First-principles data

- Be4PtPd in F222, spin-orbit: if heavy: the Boltzmann equation for a metal (on r2SCAN's electron-phonon coupling, with PBEsol's spin-orbit correction) resistivity due to electron-phonon scattering at 300 K 16.12 μΩ-cm, minimum over directions of the phonon-limited resistivity ρ at 300 K (r2SCAN, with SOC correction if any) 13.02 μΩ-cm, resistivity anisotropy ρ_max/ρ_min (r2SCAN, with any spin-orbit correction) 2.03, electron λ_mfp (300 K, r2SCAN, any SOC correction applied) 12.9 nm, electron Drude lifetime τD at T = 300 K from r2SCAN, with spin–orbit correction if any 15.9 fs, ρ(300 K) for 8 nm × 8 nm wire (r2SCAN, SOC-corrected where applicable) 26.4 μΩ-cm